cubic In1 Li2 Rh1 in No. 216, (331) facet by r2SCAN+rVV10 -> E_surf 1.20 J m-2
rhombohedral Au1 Ba2 Br1 O2 in No. 166, (10-11) facet by r2SCAN+rVV10 -> E_surf 0.64 J m-2
L21 ScAu2Al, (110) facet by r2SCAN -> E_surf 1.19 J m-2
cubic Cu2 Zn1 Zr1 in No. 225, (311) facet by r2SCAN+rVV10 -> E_surf 2.15 J m-2
c-elemental silicon, (111) facet by r2SCAN -> E_surf 1.77 J m-2; vs experimental value: surface energy 1.24 J/m² (single crystal, (111) face, low temperature, cleavage)
hP12-WB2 in P63/mmc, (10-12) surface by r2SCAN+rVV10 -> E_surf 2.77 J m-2
tetragonal Ca1 Co2 Si2 in No. 139, (001) facet, another termination, nonmagnetic calculation by r2SCAN+rVV10 -> E_surf 1.64 J m-2
Zn16OS15 in I-43m, (211) surface by r2SCAN (remark: may be polar) -> E_surf 0.93 J m-2
cubic Au2 Zn1 Zr1 in No. 225, (211) facet by r2SCAN+rVV10 -> E_surf 1.73 J m-2
rhombohedral Ag1 Ba2 Cl1 O2 in No. 166, (10-11) facet by r2SCAN -> E_surf 0.58 J m-2
Y3Os8B6 in Fmmm, (010) surface by r2SCAN+rVV10 -> E_surf 2.58 J m-2
tetragonal Ge2 Ir2 Sr1 in No. 139, (001) facet by r2SCAN+rVV10 -> E_surf 1.18 J m-2
tetragonal Li1 Sn3 in No. 139, (102) facet by r2SCAN+rVV10 -> E_surf 0.52 J m-2
cubic Al1 Au2 Zr1 in No. 225, (331) facet by r2SCAN+rVV10 -> E_surf 1.57 J m-2
LaOs4B4 in P42/n, (110) surface, another cut by r2SCAN+rVV10 -> E_surf 2.62 J m-2
LiSc2Re in Fm-3m, (110) surface by r2SCAN -> E_surf 1.51 J m-2
orthorhombic Ir2 Mg1 Y2 in No. 71, (101) facet by r2SCAN -> E_surf 1.45 J m-2
Heusler LiNi2Ge, (110) facet, NSP calculation by r2SCAN -> E_surf 1.18 J m-2
orthorhombic Au1 Sc2 in No. 62, (012) facet by r2SCAN -> E_surf 1.55 J m-2
cubic Hf1 Os2 Zr1 in No. 225, (110) facet by r2SCAN -> E_surf 2.67 J m-2
orthorhombic Ba1 In2 Rh1 in No. 63, (041) facet by r2SCAN+rVV10 -> E_surf 0.93 J m-2
cubic B1 Pb1 Ti3 in No. 221, (100) facet by r2SCAN+rVV10 -> E_surf 1.95 J m-2
tetragonal Au2 Sc2 Sn1 in No. 127, (221) facet by r2SCAN -> E_surf 1.22 J m-2
D022 TaNi3 in No. 139, (110) facet, NSP calculation by r2SCAN+rVV10 -> E_surf 3.31 J m-2
ZB indium monophosphide, (110) facet by r2SCAN+rVV10 -> E_surf 0.85 J m-2; vs experimental value: surface energy 0.86 J/m² (single crystal, (110) face, indentation bend fracture)
inverse perovskite Ba3PbO in Pm-3m, (110) surface by r2SCAN+rVV10 -> E_surf 0.64 J m-2
Heusler Cu2HfAl in Fm-3m, (211) surface by r2SCAN+rVV10 -> E_surf 2.22 J m-2
Y2SbSe in P4/mmm, (001) surface by r2SCAN+rVV10 -> E_surf 0.75 J m-2
AlB2-type tantalum diboride, (10-11) facet by r2SCAN+rVV10 -> E_surf 1.83 J m-2
cubic Po1 S15 Zn16 in No. 217, (211) facet by r2SCAN (remark: may be polar) -> E_surf 0.83 J m-2
tetragonal Ca1 Ir2 Si2 in No. 139, (105) facet by r2SCAN+rVV10 -> E_surf 1.86 J m-2
cubic Hf1 Si31 in No. 217, (411) facet by r2SCAN (remark: may be polar) -> E_surf 1.43 J m-2